Calculated properties

crystal, functional, remark, result
gas-phase reaction AsMe2(iBu) → AsMe2 + iBu, ωB97M-V//PBE0-D3(BJ), -, "ΔH_diss(298 K) of the bond 261.7 kJ/mol; free energy change ΔG for the reaction at 298 K, 1 bar 205 kJ/mol; free energy change ΔG for the reaction at 500 K, 1 bar 165 kJ/mol; free energy change ΔG for the reaction at 700 K, 1 bar 125 kJ/mol"
gas-phase reaction ZnFCl → ZnF + Cl, CCSD(T)//PBE0-D3(BJ), -, ΔH_diss(298 K) of the bond 430.0 kJ/mol
gas-phase reaction Zr(CH2tBu)(NMe2)3 → Zr(NMe2)3 + CH2tBu, ωB97M-V//PBE0-D3(BJ), not checked against measurements, "ΔH_diss(298 K) of the bond 301.4 kJ/mol; free energy change ΔG for the reaction at 298 K, 1 bar 242 kJ/mol; free energy change ΔG for the reaction at 500 K, 1 bar 200 kJ/mol; free energy change ΔG for the reaction at 700 K, 1 bar 158 kJ/mol"
gas-phase reaction GeH2(CO) → GeH2 + CO, CCSD(T)//PBE0-D3(BJ), not checked against measurements, ΔH_diss(298 K) of the bond 63.5 kJ/mol